Calculated properties

amorphous multicomponent oxide with In, Ga and Zn cations in a mole ratio of 1:1:2, O atom (bonded to 2 In and 2 Zn; 3.49 Å from the defect) at interstitial H (charge -1; as H on metal; nearest metals Zn at 1.7 Å, Zn at 1.8 Å, Ga at 2.2 Å, Zn at 2.9 Å and Zn at 3.1 Å) by r²SCAN (remark: such values missed their lab check; a learned potential made the glass; usually not the lowest form at this charge; includes a lasting rearrangement of the glass; the sign means little, as η is near 1) => ¹⁷O NMR quadrupolar coupling parameter C_Q 2.89 MHz, EFG tensor asymmetry 0.96
amorphous In-Ga-Zn oxide (In:Ga:Zn = 1:3:2), Zn atom (bonded to 4 O; 3.80 Å from the defect) at an O vacancy (charge +2; the missing O was bonded to 1 In, 1 Ga and 1 Zn; nearest metals Zn at 2.4 Å, In at 2.5 Å, Ga at 2.8 Å, Zn at 3.1 Å and Zn at 3.3 Å) by r²SCAN (remark: such values missed their lab check; a learned potential made the glass) => zinc-67 quadrupolar coupling C_Q -16.9 MHz, EFG tensor asymmetry 0.27
H-terminated Si(100)-(2×1) (one H per dimer atom), In atom (in C2H6In; bonded to 2 C, and to Si of the surface) of the adsorbed product of the step Si-H* + InMe3 → Si-InMe2* + CH4, adsorbate coverage of 0.85 per nm² by r2SCAN ΔSCF on r2SCAN+rVV10 geometries (remark: not checked against measurements; the product may have lower forms) => ΔBE(In 3d5/2) vs. In bonded to 3 C in InMe3(g) -1.22 eV, initial-state part of the In 3d5/2 shift (relative to In bonded to 3 C in gaseous InMe3) 0.78 eV, final-state (screening) part of the In 3d5/2 shift (relative to In bonded to 3 C in gaseous InMe3) -2.00 eV
O dangling bond (backed by one Si) with added H near the interface of SiO2 on Si0.75Ge0.25(001) strained to Si, a-SiO$_{2}$ side of interface 1, d = 5.4 Å by HSE (remark: one site in one model; a lower structure may be missing; this method missed its lab check) => energy of reaction for passivation, with the atomic chemical potential fixed by H$_{2}$ molecules and E$_{F}$ at the centre of the Si$_{0.75}$Ge$_{0.25}$ band gap (negative if energy is released) -2.30 eV
amorphous multicomponent oxide with In, Ga and Zn cations in a mole ratio of 4:2:3, O atom (bonded to 2 In, 1 Ga and 1 Zn; to 2 In and 1 Zn without the defect; 2.49 Å from the defect) at interstitial H (charge -1; as H on metal; nearest metals In at 1.8 Å, In at 2.1 Å, Zn at 2.5 Å, Ga at 2.5 Å and Zn at 3.2 Å) by r²SCAN (remark: not checked against measurements; a learned potential made the glass; usually not the lowest form at this charge; without the cell's charged background, about 0.2 eV higher per unit of positive charge; with the core hole its sign may differ) => O 1s BE shift (initial state only) vs. mean O BE of the defect-free film -0.15 eV, initial-state chemical shift of the O 1s XPS binding energy from the same atom's defect-free value -0.01 eV
P21/c ZrO$_{2}$ co-doped with 6.25% Nb on the cation sublattice and 3.12% N on the anion sublattice, zero pressure, one Zr$_{30}$Nb$_{2}$O$_{62}$N$_{2}$ SQS by DFT-LDA (remark: not checked against measurements) => short lattice constant of the pseudocubic cell 5.078 Å, pseudocubic lattice parameter b$_{pc}$, with a$_{pc}$ ≤ b$_{pc}$ ≤ c$_{pc}$ 5.167 Å, longest pseudocubic lattice parameter 5.245 Å
2H-aluminum nitride, ruthenium replacing aluminum, total magnetization (μB): 1 for q = 0, 2 for q = -1 by r²SCAN (remark: the spin is unsure; such barriers missed their lab check, and real ones can be far lower) => ΔE$_{b}$ for electron capture, q = 0 (classical, from potential energy curves along the configuration coordinate) 0.55 eV, Marcus barrier height for electron trapping at the defect with charge 0 0.54 eV, Marcus barrier for hole capture in charge state -1 2.12 eV
a free-standing (001) film of 6 cation layers cut from tetragonal (P42/nmc) ZrO2, indexed on a 3.6 × 3.6 × 5.2 Å cell, with 4 H2O taken up on each face per 26 Å² cell by HSE06 on r2SCAN+rVV10 geometries (remark: not checked against measurements; it may have no barrier to the lower form; some molecules are loosely bound and turn easily; sensitive to the arrangement of H; only metastable; the k-mesh can miss a band edge) => electron affinity E$_{vac}$ − E$_{C}$ (bulk E$_{C}$, avg. of both faces) 2.55 eV
a-InGaZnO$_{4}$ (cooling rate 3 K/ps), O atom (neighbours Ga at 1.88 Å (which has 4 O), Ga at 2.00 Å (3 O), Zn at 2.08 Å (4 O), Zn at 2.30 Å (4 O); 2.47 Å from the defect) at an O vacancy (charge 0; the missing O was bonded to 2 Ga and 2 Zn; nearest metals Ga at 1.5 Å, Zn at 1.8 Å, Zn at 1.9 Å, Ga at 2.4 Å and Zn at 3.5 Å), 1 eV line broadening, absolute energy scale set by the measured peak of ZnO by r2SCAN with a full core hole (remark: such values missed their lab check; a learned potential made the glass) => photon energy at which the O K-edge absorption cross section first reaches 0.25 Mb 532.45 eV, centroid energy of the O K-edge absorption spectrum between 528 and 548 eV 538.27 eV, O K-edge XAS peak position (only peak) 535.9 eV
the gas-phase ligand exchange MoO2Br2 + SiH2Cl2 → MoO2BrCl + SiH2BrCl by ωB97X-D3(BJ) => reaction entropy change ΔS at 298 K and a pressure of 1 bar 13.0 J/(mol K), vibrational zero-point term in Δ$_{r}$H -0.1 kJ mol⁻¹
gas-phase dissociative ionization e⁻ + TaCl3(OEt) → TaCl2(OEt) + Cl⁺ + 2 e⁻ by ωB97M-V//ωB97X-D3(BJ) (remark: not checked against measurements; spin-contaminated) => thermochemical threshold E$_{th}$(0 K) 17.21 eV
reaction Si2H6* → 2 SiH3* on Si-terminated C49-TiSi2(021) (axes a < c < b) by harmonic transition-state theory on rev-vdW-DF2 (remark: this method missed its lab check on barriers; the path may rise further; only an estimate, as no saddle converged; further bonds break past the saddle) => log₁₀ of the forward rate constant k$_{f}$ (s⁻¹) at 200 °C 10.5, log₁₀ of the forward rate constant k$_{f}$ (s⁻¹) at 300 °C 10.8, log₁₀ of the forward rate constant k$_{f}$ (s⁻¹) at 400 °C 11.1, 300 °C reverse rate constant per site at unit coverages, log10(k/s⁻¹) -2.1, reactive sticking coefficient at 300 °C (log10) -2.0
gas-phase dissociative ionization e⁻ + GaMe(OH2) → GaMe⁺ + H2O + 2 e⁻ by CCSD(T)//ωB97X-D3(BJ) (remark: not checked against measurements) => thermochemical threshold E$_{th}$(0 K) 8.07 eV
WSi2, (4 3 -3) surface, C11b structure, unreconstructed, vicinal to (110) by LDA on rescaled PBEsol geometries (remark: not checked against measurements) => work function Φ 4.52 eV
amorphous indium gallium oxide with an atomic In:Ga ratio of 3:1, O atom (bonded to 3 In; 2.67 Å from the defect) at an O vacancy holding one H (charge +1; as H on metal; the missing O was bonded to 3 In and 1 Ga; nearest metals Ga at 1.8 Å, In at 2.3 Å, In at 2.4 Å, In at 2.8 Å and In at 3.7 Å) by HSE06 on r2SCAN geometries (remark: such values missed their lab check; a learned potential made the glass) => ¹⁷O NMR quadrupolar coupling parameter C_Q 5.65 MHz
monoclinic hafnium oxide, missing hafnium atom, overall spin moment 1 μB when the defect charge is -1, 0 μB when it is -2, metastable arrangement when it is -1 by HSE (remark: one charge is never the lowest (negative U); such values missed their lab check) => PL FWHM (0 K, electron capture, initial charge -1) 0.53 eV